{"compound": "RuNb2Ta2", "space_group": "C2/m", "method": "rVV10", "remark": "doubtful: it includes the strain energy of another functional's geometry", "ΔE_mix vs. R-3m Nb4Ru and R-3m Ta4Ru [meV per atom]": -37.21}